DFT results

Formula; Symmetry; System; Theory; Remark; Result
rhombohedral Hf8C5 (hafnium carbide); R-3m, No. 166; -; rev-vdW-DF2; -; near-Fermi-level density of states (DOS, window half-width ≈ 0.4 eV) 0.391 states/eV per atom
orthorhombic Hf3Ti2NbN6 (hafnium titanium niobium nitride); Amm2, No. 38; -; optB88-vdW; -; near-Fermi-level density of states (DOS, window half-width ≈ 0.4 eV) 0.384 states/eV per atom
tetragonal La3MnAl2O9 (lanthanum manganese aluminum oxide); P4/mmm, No. 123; -; PBE; doubtful; "near-Fermi-level density of states (DOS, window half-width ≈ 0.4 eV) 0.093 states/eV per atom; spin polarization near the Fermi level 1.57 %"
TaMo3S8; Imm2; +0.5% uniaxial strain along [001]; GFN1-xTB (tight binding); -; "near-Fermi-level density of states (DOS, window half-width ≈ 0.4 eV) 0.296 states/eV per atom; elastic strain energy 0.191 meV per atom; σ_uniaxial (tensile > 0) 0.710 GPa"
monoclinic Mo3ReS4Se4; Pm, No. 6; -2.4% (001) biaxial strain; LDA; -; near-Fermi-level density of states (DOS, window half-width ≈ 0.4 eV) 0.222 states/eV per atom
MgMnZnN3; Cc; -; PBE; -; "near-Fermi-level density of states (DOS, window half-width ≈ 0.4 eV) 0.226 states/eV per atom; spin polarization near the Fermi level 15.84 %; largest single-site spin moment (m_max) 1.499 μ_B"
trigonal NbWTa2S3Te3Se2; P3m1, No. 156; -2% (0001) biaxial strain; r2SCAN; -; near-Fermi-level density of states (DOS, window half-width ≈ 0.4 eV) 0.628 states/eV per atom
trigonal HfTi4Se10 (hafnium titanium selenide); P-3m1, No. 164; -; PW91; -; near-Fermi-level density of states (DOS, window half-width ≈ 0.4 eV) 0.295 states/eV per atom
monoclinic Co4GeSi3; P2_1, No. 4; at a pressure of 2.5 GPa; LDA; -; near-Fermi-level density of states (DOS, window half-width ≈ 0.4 eV) 0.392 states/eV per atom
monoclinic Sn5Si7 (tin silicide); Cm, No. 8; -; PBEsol; -; near-Fermi-level density of states (DOS, window half-width ≈ 0.4 eV) 0.099 states/eV per atom
trigonal NbSiC2; P3m1, No. 156; -; PBEsol; -; near-Fermi-level density of states (DOS, window half-width ≈ 0.4 eV) 0.365 states/eV per atom
BaMoP2O8; C2/m; -; PBE; doubtful; "near-Fermi-level density of states (DOS, window half-width ≈ 0.4 eV) 0.232 states/eV per atom; spin polarization near the Fermi level 99.49 %"
monoclinic Pb3Ge7C2; Cm, No. 8; -; PBE; -; near-Fermi-level density of states (DOS, window half-width ≈ 0.4 eV) 0.333 states/eV per atom
cubic spinel CuRh2O4; -; -; PBE; doubtful: the average over energy may be far from the value at the Fermi level itself, and can even change the other way; "near-Fermi-level density of states (DOS, window half-width ≈ 0.4 eV) 0.602 states/eV per atom; spin polarization near the Fermi level -46.94 %"
orthorhombic Co2SnSi (cobalt tin silicide); Imm2, No. 44; -2% (100) biaxial strain; PBE; -; "near-Fermi-level density of states (DOS, window half-width ≈ 0.4 eV) 0.637 states/eV per atom; elastic strain energy 11.44 meV per atom; mean in-plane normal stress in the tension-positive convention -6.260 GPa"
monoclinic Ti5MoN6 (titanium molybdenum nitride); C2/m, No. 12; uniaxially strained by -1.2% along [001]; r2SCAN; -; "near-Fermi-level density of states (DOS, window half-width ≈ 0.4 eV) 0.427 states/eV per atom; elastic strain energy 1.965 meV per atom; σ_uniaxial (tensile > 0) -5.122 GPa"
hexagonal TaSiC2; P6_3mc, No. 186; -; rSCAN; -; near-Fermi-level density of states (DOS, window half-width ≈ 0.4 eV) 0.233 states/eV per atom
trigonal Ta3Zr2CrN6 (tantalum zirconium chromium nitride); P3m1, No. 156; -; revPBE; -; "near-Fermi-level density of states (DOS, window half-width ≈ 0.4 eV) 0.413 states/eV per atom; spin polarization near the Fermi level 13.38 %; largest single-site spin moment (m_max) 2.217 μ_B"
Na2Mn3VO8; R-3m; -; TPSS; -; "near-Fermi-level density of states (DOS, window half-width ≈ 0.4 eV) 0.471 states/eV per atom; spin polarization near the Fermi level 2.69 %; largest single-site spin moment (m_max) 2.681 μ_B"
trigonal Zr2Si4C3Ge3; P3m1, No. 156; -; rev-vdW-DF2; -; near-Fermi-level density of states (DOS, window half-width ≈ 0.4 eV) 0.306 states/eV per atom
monoclinic TaNbC2 (tantalum niobium carbide); Pm, No. 6; -; r2SCAN+rVV10; -; near-Fermi-level density of states (DOS, window half-width ≈ 0.4 eV) 0.418 states/eV per atom
trigonal Au5Ag6Sb3 (gold silver antimonide); P3m1, No. 156; -; PBE; doubtful; near-Fermi-level density of states (DOS, window half-width ≈ 0.4 eV) 0.331 states/eV per atom
Ti2TaAlC2; P63/mmc; -3.6% biaxial strain in the (0001) plane; LDA; -; near-Fermi-level density of states (DOS, window half-width ≈ 0.4 eV) 0.357 states/eV per atom
trigonal Ti3Ta2Nb3C4 (titanium tantalum niobium carbide); P3m1, No. 156; -; vdW-DF2; -; near-Fermi-level density of states (DOS, window half-width ≈ 0.4 eV) 0.707 states/eV per atom
trigonal Fe4Ta2O9 (iron tantalum oxide); P-3c1, No. 165; -0.75% (0001) biaxial strain; PBE; -; "near-Fermi-level density of states (DOS, window half-width ≈ 0.4 eV) 0.533 states/eV per atom; spin polarization near the Fermi level -99.77 %; largest single-site spin moment (m_max) 3.599 μ_B; elastic strain energy 1.067 meV per atom; mean in-plane normal stress in the tension-positive convention -1.864 GPa"
V7WCN5; Amm2; on the lattice of Nb7WCN5; PBE; -; "near-Fermi-level density of states (DOS, window half-width ≈ 0.4 eV) 0.651 states/eV per atom; spin polarization near the Fermi level 2.13 %"
orthorhombic W2TiVO8 (tungsten titanium vanadium oxide); Immm, No. 71; +2.4% (001) biaxial strain, out-of-plane dimension fixed; LDA+U; not the ground state; "near-Fermi-level density of states (DOS, window half-width ≈ 0.4 eV) 0.270 states/eV per atom; spin polarization near the Fermi level 5.50 %; largest single-site spin moment (m_max) 2.012 μ_B"
orthorhombic Ti-Nb-Co compound TiNbCo4; Pmma, No. 51; +2.4% (010) biaxial strain, out-of-plane dimension fixed; PBE; -; "near-Fermi-level density of states (DOS, window half-width ≈ 0.4 eV) 1.540 states/eV per atom; spin polarization near the Fermi level -13.93 %; largest single-site spin moment (m_max) 0.538 μ_B"
HfTi3Si4; P21/m; P21/m order with 40% unlike pairs; PBEsol; -; near-Fermi-level density of states (DOS, window half-width ≈ 0.4 eV) 0.390 states/eV per atom
hexagonal CoNb3S6 (cobalt niobium sulfide); P6_322, No. 182; +3% (0001) biaxial strain; PBEsol; -; "near-Fermi-level density of states (DOS, window half-width ≈ 0.4 eV) 0.527 states/eV per atom; elastic strain energy 21.99 meV per atom; mean in-plane normal stress in the tension-positive convention 7.217 GPa"
monoclinic Ti3CN2; C2/m, No. 12; -3% (001) biaxial strain; r2SCAN; -; near-Fermi-level density of states (DOS, window half-width ≈ 0.4 eV) 0.319 states/eV per atom
orthorhombic VAsBr; Cmmm, No. 65; at a pressure of 3 GPa; r2SCAN; -; "near-Fermi-level density of states (DOS, window half-width ≈ 0.4 eV) 0.483 states/eV per atom; spin polarization near the Fermi level 10.43 %; largest single-site spin moment (m_max) 1.882 μ_B"